Task: estimate the r2SCAN+rVV10 result for Ba3 Pt1 S2 (Immm).
Answer: electrons per atom (filled shells, Ba 5p) 6.0, band centre from the valence band top (filled shells, Ba 5p) -11.75 eV, electrons per atom (filled shells, Pt 5d) 9.7, band centre from the valence band top (filled shells, Pt 5d) -0.65 eV, electrons per atom (filled shells, S 3p) 5.4 and band centre from the valence band top (filled shells, S 3p) -1.00 eV

Task: estimate the r2SCAN+rVV10 result for Cs1 Na2 Sb1 (Pmmn).
Answer: electrons per atom (filled shells, Cs 5p) 6.0, band centre from the valence band top (filled shells, Cs 5p) -9.56 eV, electrons per atom (filled shells, Sb 5s) 1.8, band centre from the valence band top (filled shells, Sb 5s) -7.54 eV, electrons per atom (filled shells, Sb 5p) 4.7 and band centre from the valence band top (filled shells, Sb 5p) -0.65 eV

Task: estimate the DFT (r2SCAN) result for Mo1 O14 Pr2 Te4 (P1̄).
Answer: electrons per atom (filled shells, Te 5p) 1.9, band centre from the valence band top (filled shells, Te 5p) -4.08 eV, electrons per atom (filled shells, O 2p) 4.9 and band centre from the valence band top (filled shells, O 2p) -2.41 eV

Task: estimate the DFT (r2SCAN) result for Fe2 Ge1 Ir1 (F4̄3m).
Answer: electrons per atom (filled shells, Fe 3d) 6.8, band centre from the Fermi level (filled shells, Fe 3d) -2.84 eV, electrons per atom (filled shells, Ir 5d) 8.2, band centre from the Fermi level (filled shells, Ir 5d) -3.75 eV, electrons per atom (filled shells, Ge 4s) 1.4 and band centre from the Fermi level (filled shells, Ge 4s) -10.54 eV

Q: What does DFT (r2SCAN) give for Na6SnO5 (I4mm)?
A: The electrons per atom (filled shells, Sn 5s) is 0.7, the band centre from the valence band top (filled shells, Sn 5s) is -5.39 eV, the electrons per atom (filled shells, Sn 5p) is 1.0, the band centre from the valence band top (filled shells, Sn 5p) is -2.82 eV, the electrons per atom (filled shells, O 2p) is 5.3 and the band centre from the valence band top (filled shells, O 2p) is -1.33 eV.

Task: estimate the r2SCAN+rVV10 result for Ce3 La1 Rb4 S8 (R3̄m).
Answer: electrons per atom (filled shells, Rb 4p) 6.0, band centre from the valence band top (filled shells, Rb 4p) -11.78 eV, electrons per atom (filled shells, La 5d) 1.7, electrons per atom (filled shells, La 4f) 0.2, band centre from the valence band top (filled shells, La 4f) -2.52 eV and electrons per atom (filled shells, Ce 5d) 1.7

Task: estimate the r2SCAN+rVV10 result for C₁₀H₁₂Cl₂N₄O₂Zn (P1̄).
Answer: electrons per atom (filled shells, N 2p) 3.9, band centre from the valence band top (filled shells, N 2p) -5.03 eV, electrons per atom (filled shells, H 1s) 0.6, band centre from the valence band top (filled shells, H 1s) -5.91 eV, electrons per atom (filled shells, Cl 3p) 5.7 and band centre from the valence band top (filled shells, Cl 3p) -1.28 eV

Q: What does r2SCAN+U+rVV10 give for Cl9 Rb3 W2 (P6₃/mmc)?
A: The electrons per atom (filled shells, Rb 4p) is 6.0, the band centre from the valence band top (filled shells, Rb 4p) is -9.79 eV, the electrons per atom (filled shells, W 5d) is 4.5, the band centre from the valence band top (filled shells, W 5d) is -2.79 eV, the electrons per atom (filled shells, Cl 3p) is 5.5 and the band centre from the valence band top (filled shells, Cl 3p) is -2.83 eV.

Task: estimate the DFT (r2SCAN) result for CmBN₂ (R3̄c).
Answer: electrons per atom (filled shells, Cm 6d) 1.4, band centre from the valence band top (filled shells, Cm 6d) -2.69 eV, electrons per atom (filled shells, Cm 5f) 7.1, band centre from the valence band top (filled shells, Cm 5f) -1.63 eV, electrons per atom (filled shells, B 2p) 1.3 and band centre from the valence band top (filled shells, B 2p) -4.27 eV

Q: What does r2SCAN+rVV10 give for C25H30Cl2FeN6O8 (P1)?
A: The electrons per atom (filled shells, C 2p) is 2.7, the band centre from the valence band top (filled shells, C 2p) is -5.79 eV, the electrons per atom (filled shells, O 2p) is 4.7, the band centre from the valence band top (filled shells, O 2p) is -4.27 eV, the electrons per atom (filled shells, Cl 3p) is 1.4 and the band centre from the valence band top (filled shells, Cl 3p) is -8.83 eV.

Q: What does DFT (r2SCAN) give for Ga1 Ni14 Rh1 (Amm2)?
A: The electrons per atom (filled shells, Ga 4p) is 2.6 and the band centre from the Fermi level (filled shells, Ga 4p) is -4.50 eV.

Q: What does DFT (r2SCAN) give for Mg1 N4 Sc2 Ta1 (P2/m)?
A: The electrons per atom (filled shells, Sc 3d) is 1.5, the band centre from the Fermi level (filled shells, Sc 3d) is -4.19 eV, the electrons per atom (filled shells, Ta 5d) is 2.9, the band centre from the Fermi level (filled shells, Ta 5d) is -4.97 eV, the electrons per atom (filled shells, N 2p) is 4.4 and the band centre from the Fermi level (filled shells, N 2p) is -4.44 eV.

Task: estimate the DFT (r2SCAN) result for Cs4 F10 W1 (I4).
Answer: electrons per atom (filled shells, Cs 5p) 5.9, band centre from the valence band top (filled shells, Cs 5p) -5.34 eV, electrons per atom (filled shells, W 5d) 2.6, band centre from the valence band top (filled shells, W 5d) -5.85 eV, electrons per atom (filled shells, F 2p) 5.6 and band centre from the valence band top (filled shells, F 2p) -2.75 eV

Q: What does DFT (r2SCAN) give for B4 Lu1 Ru1 (Pbam)?
A: The electrons per atom (filled shells, B 2p) is 2.5 and the band centre from the Fermi level (filled shells, B 2p) is -5.06 eV.

Task: estimate the DFT (r2SCAN) result for In1 La1 O1 P1 (R3̄m).
Answer: electrons per atom (filled shells, In 5p) 1.7, band centre from the valence band top (filled shells, In 5p) -3.38 eV, electrons per atom (filled shells, P 3p) 3.9, band centre from the valence band top (filled shells, P 3p) -2.20 eV, electrons per atom (filled shells, O 2p) 4.7 and band centre from the valence band top (filled shells, O 2p) -3.62 eV

Q: What does DFT (r2SCAN) give for Ag4 F2 O1 (I4/mmm)?
A: The electrons per atom (filled shells, Ag 4d) is 9.8, the band centre from the Fermi level (filled shells, Ag 4d) is -2.92 eV, the electrons per atom (filled shells, O 2p) is 5.1, the band centre from the Fermi level (filled shells, O 2p) is -4.49 eV, the electrons per atom (filled shells, F 2p) is 5.7 and the band centre from the Fermi level (filled shells, F 2p) is -4.39 eV.

Task: estimate the DFT (r2SCAN) result for Au2 Ge2 La1 (I4/mmm).
Answer: electrons per atom (filled shells, La 5d) 2.1, band centre from the Fermi level (filled shells, La 5d) -2.77 eV, electrons per atom (filled shells, La 4f) 0.2, band centre from the Fermi level (filled shells, La 4f) -1.94 eV, electrons per atom (filled shells, Au 5d) 9.6 and band centre from the Fermi level (filled shells, Au 5d) -5.19 eV

Task: estimate the DFT (r2SCAN) result for Co13 La6 Tl1 (I4/mcm).
Answer: electrons per atom (filled shells, La 5d) 2.3, band centre from the Fermi level (filled shells, La 5d) -1.58 eV, electrons per atom (filled shells, La 4f) 0.2, band centre from the Fermi level (filled shells, La 4f) -1.15 eV, electrons per atom (filled shells, Co 3d) 7.7 and band centre from the Fermi level (filled shells, Co 3d) -2.64 eV

Q: What does r2SCAN+U give for Co1 F4 Rb2 (I4/mmm)?
A: The electrons per atom (filled shells, Rb 4p) is 6.0, the band centre from the valence band top (filled shells, Rb 4p) is -9.19 eV, the electrons per atom (filled shells, Co 3d) is 7.1, the band centre from the valence band top (filled shells, Co 3d) is -2.16 eV, the electrons per atom (filled shells, F 2p) is 5.8 and the band centre from the valence band top (filled shells, F 2p) is -3.31 eV.

Q: What does DFT (r2SCAN) give for Co1 Nb2 Ni1 V2 (Amm2)?
A: The electrons per atom (filled shells, Ni 3d) is 8.8 and the band centre from the Fermi level (filled shells, Ni 3d) is -2.47 eV.

Q: What does r2SCAN+U give for Eu1 F6 Pu1 (R3̄m)?
A: The electrons per atom (filled shells, Pu 5f) is 4.9, the band centre from the Fermi level (filled shells, Pu 5f) is -1.89 eV, the electrons per atom (filled shells, F 2p) is 5.5 and the band centre from the Fermi level (filled shells, F 2p) is -5.27 eV.

Task: estimate the DFT (r2SCAN) result for Zr4GaGe (I422).
Answer: electrons per atom (filled shells, Ge 4s) 1.3, band centre from the Fermi level (filled shells, Ge 4s) -8.73 eV, electrons per atom (filled shells, Ge 4p) 3.0 and band centre from the Fermi level (filled shells, Ge 4p) -2.67 eV

Q: What does DFT (r2SCAN) give for Ca1 La3 O12 Rh4 (Pm)?
A: The electrons per atom (filled shells, O 2p) is 4.8 and the band centre from the Fermi level (filled shells, O 2p) is -3.72 eV.

Task: estimate the r2SCAN+rVV10 result for Ba6As3O2 (I4/mmm).
Answer: electrons per atom (filled shells, Ba 5p) 5.9, band centre from the Fermi level (filled shells, Ba 5p) -12.54 eV, electrons per atom (filled shells, As 4s) 1.8, band centre from the Fermi level (filled shells, As 4s) -8.68 eV, electrons per atom (filled shells, As 4p) 4.7 and band centre from the Fermi level (filled shells, As 4p) -0.58 eV